DFT (r2SCAN) gives Ca2Ti3O8 (space group C2/m, #12) a theoretical density of 3.65 g/cm³, an E_hull (compound itself excluded from the hull) of 9 meV atom⁻¹ and a cohesion energy of 6.56 eV per atom. r2SCAN+rVV10 predicts that K2WS4 (space group Pnma) has a theoretical density of 3.36 g/cm³, an E_hull (compound itself excluded from the hull) of -94 meV atom⁻¹ and a cohesion energy of 4.36 eV per atom. DFT (r2SCAN) gives CsHgNbTe4 (space group I-4, #82) a theoretical density of 5.56 g/cm³, an E_hull (compound itself excluded from the hull) of 30 meV atom⁻¹ and a cohesion energy of 2.97 eV per atom. DFT (r2SCAN) gives α-Na3PO4 (space group P-421c, #114) a theoretical density of 2.79 g/cm³, an E_hull (compound itself excluded from the hull) of -149 meV atom⁻¹ and a cohesion energy of 4.62 eV per atom. Experiment gives it a cohesive energy of 3550.7 kJ/mol (enthalpy of atomisation at 298 K). DFT (r2SCAN) predicts that Hg3SiTe2F6 (space group P-3m1) (no spin) has a theoretical density of 6.88 g/cm³ and a cohesion energy of 3.34 eV per atom. rev-vdW-DF2 predicts that KNbS2 (space group P63/mmc, #194) has a theoretical density of 4.09 g/cm³ and an E_hull (compound itself excluded from the hull) of 5 meV atom⁻¹. DFT (r2SCAN) predicts that Zr2Se3 (space group C2/c, #15) has a theoretical density of 6.02 g/cm³, an E_hull (compound itself excluded from the hull) of 49 meV atom⁻¹, a cohesion energy of 5.33 eV per atom and a density of states at the Fermi energy of 0.45 per eV per atom. DFT (r2SCAN) gives CuZn2Ga (space group Pnma, #62) a theoretical density of 7.90 g/cm³, an E_hull (compound itself excluded from the hull) of 73 meV atom⁻¹, a cohesion energy of 2.42 eV per atom and a density of states at the Fermi energy of 0.22 per eV per atom.